DFT results

PBEsol+DMFT run on Sr₂Rh₂GeSi (P4mm, #99), (001) plane strained biaxially by -3% finished: largest local d moment surviving at long times in the paramagnet = 0.017 μB, max. d-shell μ_inst = 1.143 μB, quasiparticle mass enhancement = 1.024
PBEsol+DMFT run on CrTiTaC₃ (Imm2, #44) finished: largest local d moment surviving at long times in the paramagnet = 1.469 μB, max. d-shell μ_inst = 2.329 μB